When monoclinic Cu$_{2}$HgGeTe$_{2}$Se$_{2}$ (space group C2) is calculated with HSE06 hybrid DFT, the calculated least direct gap is 0.38 eV.

We ran HSE06 hybrid DFT on CsO3 (space group P21/c) and found that its calculated least direct gap is 3.36 eV and its calculated band gap with spin-orbit coupling is 3.25 eV.

We ran HSE06 hybrid DFT on hexagonal CaY$_{4}$Ge$_{3}$O$_{13}$ (space group P6$_{3}$) and found that its calculated least direct gap is 5.35 eV and its calculated band gap with spin-orbit coupling is 5.35 eV.

We ran HSE06 hybrid DFT on olivine-type Mg$_{2}$SnS$_{4}$ and found that its calculated least direct gap is 3.24 eV. As measured, it has a band gap of 2.05 eV (orthorhombic, approximate).

We ran HSE06 hybrid DFT on monoclinic ScTe$_{2}$ (space group C2/m) and found that its calculated least direct gap is 0.74 eV.

When rhombohedral YScN$_{2}$ (space group R$\bar{3}$m) is calculated with r2SCANh, the calculated least direct gap is 1.68 eV, the calculated band gap with spin-orbit coupling is 0.96 eV, the density is 5.19 g/cm³ and the energy above competing phases is 60 meV/atom.

We ran HSE06 hybrid DFT on NaLaScSbO6 (space group Pc) and found that its calculated least direct gap is 5.72 eV.

When monoclinic Cd$_{2}$Ni$_{3}$O$_{8}$ (space group C2/m) is calculated with r2SCAN+U, the calculated least direct gap is 1.01 eV.